First-principles data

- Nb3Ni5Sb5 in C2, neutral Ni-on-Sb antisite (site 2 of 3), 26-atom cell: r2SCAN meta-GGA average nearest-neighbor outward relaxation at the defect site -0.010 angstrom, largest host-atom relaxation distance 0.126 angstrom
- Sb2S2Se in No. 12, neutral vacant antimony site (3-fold site), 30-atom cell: rVV10 average nearest-neighbor outward relaxation at the defect site 0.409 angstrom, largest host-atom relaxation distance 1.066 angstrom
- Sn2Ge5 in P-1, neutral Sn vacancy (next to 2 Ge and 2 Sn), 28-atom cell: r2SCAN meta-GGA average nearest-neighbor outward relaxation at the defect site -0.425 angstrom, largest host-atom relaxation distance 0.505 angstrom
- Ca4MgAg3 in P4/mmm, neutral Ag-on-Mg antisite, 32-atom cell: r2SCAN meta-GGA average nearest-neighbor outward relaxation at the defect site -0.012 angstrom, largest host-atom relaxation distance 0.124 angstrom
- Fe5Co7Pt2 in No. 12, neutral cobalt-on-iron antisite (next to 8 Co), 28-atom cell: r2SCAN meta-GGA average nearest-neighbor outward relaxation at the defect site -0.011 angstrom, largest host-atom relaxation distance 0.018 angstrom
- InGa5P6 in No. 25, neutral vacant phosphorus site (site 1 of 4), 24-atom cell: r2SCAN meta-GGA average nearest-neighbor outward relaxation at the defect site -0.139 angstrom, largest host-atom relaxation distance 0.332 angstrom
- InB4N4P in R3m, neutral B vacancy (site 1 of 4), 40-atom cell: r2SCAN meta-GGA average nearest-neighbor outward relaxation at the defect site -1.353 angstrom, largest host-atom relaxation distance 1.466 angstrom
- Nb3SiN in No. 63, neutral vacant nitrogen site, 30-atom cell: r2SCAN meta-GGA average nearest-neighbor outward relaxation at the defect site 0.009 angstrom, largest host-atom relaxation distance 0.166 angstrom
- CaZr3N4 in No. 194, neutral vacant nitrogen site (next to 6 Zr), 48-atom cell: r2SCAN meta-GGA average nearest-neighbor outward relaxation at the defect site 0.086 angstrom, largest host-atom relaxation distance 0.105 angstrom
- Y6ZnSe5 in No. 12, neutral vacant selenium site (site 2 of 3), 36-atom cell: r2SCAN meta-GGA average nearest-neighbor outward relaxation at the defect site -0.039 angstrom, largest host-atom relaxation distance 0.057 angstrom
- Y2Pt3AuGa4 in No. 115, neutral vacant platinum site (5-fold site), 30-atom cell: r2SCAN meta-GGA average nearest-neighbor outward relaxation at the defect site -0.191 angstrom, largest host-atom relaxation distance 0.202 angstrom
- Sr3Pd4Sn7 in No. 2, neutral vacant tin site (12-fold site), 28-atom cell: r2SCAN meta-GGA average nearest-neighbor outward relaxation at the defect site -0.027 angstrom, largest host-atom relaxation distance 0.235 angstrom
- Ta4CoSi in No. 124, neutral vacant tantalum site, 24-atom cell: r2SCAN meta-GGA average nearest-neighbor outward relaxation at the defect site -0.100 angstrom, largest host-atom relaxation distance 0.253 angstrom
- ordered Hf0.75Zr0.25S0.5Se1.5 in No. 156, neutral selenium-on-sulfur antisite (site 2 of 2), 36-atom cell: r2SCAN+D3(BJ) average nearest-neighbor outward relaxation at the defect site 0.043 angstrom, largest host-atom relaxation distance 0.048 angstrom
- Mg3Ga2GeO8 in No. 8, neutral vacant oxygen site (site 8 of 8), 28-atom cell: r2SCAN meta-GGA average nearest-neighbor outward relaxation at the defect site -0.009 angstrom, largest host-atom relaxation distance 0.072 angstrom
- InGa6P2As5 in No. 44, neutral phosphorus-on-arsenic antisite (site 1 of 5), 28-atom cell: r2SCAN meta-GGA average nearest-neighbor outward relaxation at the defect site -0.058 angstrom, largest host-atom relaxation distance 0.062 angstrom